According to r²SCAN, the (100) face of ε-Ag3Sn (Pmmn, no. 59) (7.2 Å film) has a mean distance to the nearest neighbour of 2.939 Å, a distance between the film's outermost nuclei of 5.078 Å and a shortest distance between two atoms of 2.883 Å.